At the HSE12 level, VNi3 (Pmmn) shows a density of states N(E) averaged over approximately E_F ± 0.2 eV of 0.400 states/eV per atom.
At the r2SCAN level, Ti3Ir2Si3 (Cmcm) shows a density of states N(E) averaged over approximately E_F ± 0.4 eV of 0.609 states/eV per atom.
According to r2SCAN, P on the O site (site 1 of 2) in Ti2O3 (Immm) (site fraction 1/27) has a substitution energy of 5.8 eV.
At the r2SCAN level, neutral Al on the Ni site in NiCu2Al4 (I4/mmm) (28 atoms per supercell, pure elements as reference) shows an E_form of 2.4 eV.